Compound	System	Theory	Remark	O 1s binding energy shift in the initial-state approximation, relative to the O mean in the pristine film [eV]	Initial-state chemical shift of the O 1s XPS binding energy from the same atom's defect-free value [eV]
amorphous InGaZnO4 (cooled at 3 K/ps)	O atom (bonded to 1 In, 2 Ga and 1 Zn; 4.00 Å from the defect) at interstitial H (charge -1; as a hydroxyl; nearest metals Zn at 2.2 Å, In at 2.6 Å, Ga at 2.6 Å, In at 2.7 Å and In at 2.8 Å)	r²SCAN	not checked against measurements; a learned potential made the glass; metals trap two of the electrons, and in HSE06 such forms are almost never as stable as charge +1; includes a lasting rearrangement of the glass; without the cell's charged background, about 0.2 eV higher per unit of positive charge; with the core hole its sign may differ	0.16	0.05
In-Zn-O in the amorphous phase (In:Zn at. ratio 1:1)	O atom (bonded to 2 In and 2 Zn; 3.33 Å from the defect) at interstitial H (charge -1; as a hydroxyl; nearest metals Zn at 2.0 Å, In at 2.4 Å, In at 2.7 Å, In at 2.7 Å and In at 3.0 Å)	r²SCAN	not checked against measurements; a learned potential made the glass; metals trap two of the electrons, and in HSE06 such forms are almost never as stable as charge +1; without the cell's charged background, about 0.2 eV higher per unit of positive charge; with the core hole its sign may differ	-0.02	-0.26
amorphous oxide with a metal composition of In:Ga:Zn = 5:1:3	O atom (bonded to 4 In; to 3 In and 1 Zn without the defect; 3.42 Å from the defect) at interstitial H (charge -1; as a hydroxyl; nearest metals Ga at 2.4 Å, In at 2.4 Å, In at 2.7 Å, Ga at 2.9 Å and In at 2.9 Å)	r²SCAN	not checked against measurements; a learned potential made the glass; the structure isn't a minimum in HSE06; metals trap two of the electrons, and in HSE06 such forms are almost never as stable as charge +1; includes a lasting rearrangement of the glass; without the cell's charged background, about 0.2 eV higher per unit of positive charge; with the core hole its sign may differ	0.00	-0.09